Sr2In2Bi2As [C2/m], Sb substituting for Bi, 1 in 8
functional: HSE06
mean density of states in a window of roughly ±0.4 eV centred on EF: 0.267 states/eV per atom

hexagonal close-packed aluminium, substitutional lithium, 4.17% Li-doped
functional: optPBE-vdW
mean density of states in a window of roughly ±0.4 eV centred on EF: 0.438 states/eV per atom

WRh2Co [Ama2]
functional: PET-OMat-S (machine-learned potential)
Voigt–Reuss–Hill shear modulus: 133.9 GPa
Young's modulus (Voigt–Reuss–Hill average): 344.1 GPa
Hill-averaged Poisson ratio: 0.285
polycrystalline P-wave velocity: 5.690 km/s
shear sound speed (polycrystalline): 3.120 km/s
Debye temperature (elastic): 434.5 K

ordered Hf0.5Zr0.5Se5 [Amm2]
functional: r²SCAN+D3(BJ)
volume: 26.1 Å3/atom

magnesium diiodide [P3m1], two-dimensional (2D) nanosheet, 1L
functional: r²SCAN+D3(BJ)
formation enthalpy: -1.42 eV atom⁻¹

Y3MnAl3Ge2 [P-62m], (10-10) face, film thickness 11.9 Å
functional: GGA-PBEsol
remark: not the ground state
surface energy γ: 1.45 J/m^2

Zr4Rh3Co [Pm]
functional: SevenNet-l3i5 (machine-learned potential)
volume: 18.1 Å3/atom

TaAsO5 [P4/n]
functional: r²SCAN+D3(BJ)
electron effective mass m*: 0.67 m_0

KNaSn2Cl6 [R3], neutral K vacancy, 40-atom cell, from the pure elements
functional: PBEsol+D3(BJ)
remark: doubtful: it includes the strain energy of another functional's geometry
defect formation energy: 3.88 eV

RbAu2PSe4 [I222], (010) surface, 4.0 Å film
functional: r²SCAN
surface energy γ: 0.12 J/m^2

ordered SnS0.5Se1.5 [P2/m]
functional: vdW-DF-C09
remark: doubtful
harmonic mean of the directional hole effective masses: 0.856 m_0

Cd4S3Se [R3m]
functional: HSE12s
calculated largest energy gap near the Fermi level: 1.715 eV
calculated occupied-unoccupied gap: 1.715 eV

americium monoantimonide [R-3m]
functional: GGA-PBEsol
cell length a: 4.383 Å
unit cell dimension c: 10.85 Å

Ag2Cu5 [R-3m]
functional: r²SCAN
cell length a: 2.688 Å
unit cell dimension c: 44.63 Å
density: 9.514 g cm⁻³
mean distance to the closest neighbouring atom: 2.554 Å
minimum atomic pair distance r_min: 2.500 Å

KFeMo2O8 [P-3m1], (10-10) face, film thickness 14.8 Å
functional: HSE12
net magnetization: 0.42 μB per atom

ordered Ge1.25Si1.75C [P1], neutral silicon vacancy (site 1 of 7), supercell of 32 atoms
functional: HSE06
mean density of states in a window of roughly ±0.4 eV centred on EF: 0.116 states/eV per atom

La2Au4Ag3, (001)-oriented slab, approximately 7 Å thick, indexed in the ordered unit cell, with Pt on the outermost Au sites
functional: r²SCAN
calculated bandgap: 0.00 eV

MoGeO4 [I41md]
functional: r²SCAN
cell length a: 6.395 Å
unit cell dimension c: 6.098 Å

CdHgSSe [P3m1], (11-20) surface, 6.3 Å film
functional: HSE06
calculated bandgap: 2.36 eV

Ta2Mo5C3N4 [P-6m2], phosphorus on the carbon site (next to 3 Mo and 3 Ta), 8.33% P-doped
functional: HSE06
remark: doubtful: differences from other cells or methods may come from unequal k-meshes, smearings or other settings
mean density of states in a window of roughly ±0.4 eV centred on EF: 0.325 states/eV per atom

ordered Cs0.25Rb0.75SnBi [Cm]
functional: GGA-PBEsol
volume: 40.5 Å3/atom

NbIr2 [I4_1/amd], (101) face, film thickness 7.7 Å
functional: N12
mean density of states in a window of roughly ±0.2 eV centred on EF: 0.815 states/eV per atom

VMn2Zn [P4/mmm], (110) surface, 6.2 Å film
functional: r²SCAN
remark: doubtful
net magnetization: 1.19 μB per atom

CuZn3Ga [Cmcm]
functional: GGA-PBEsol
mean density of states in a window of roughly ±0.2 eV centred on EF: 0.197 states/eV per atom